HSE06 on r²SCAN geometries gives an O atom (bonded to 3 Ga; 2.67 Å from the defect) at an O vacancy holding two H (charge 0; as two H on metals; the missing O was bonded to 1 In and 2 Ga; nearest metals Ga at 1.6 Å, In at 2.2 Å, Ga at 2.5 Å, Zn at 2.9 Å and Ga at 3.6 Å) in underdense amorphous InGaZnO4 of density 5.53 g/cm³ (remark: such values missed their lab check; a learned potential made the glass) a ¹⁷O quadrupolar coupling constant C_Q of 5.39 MHz.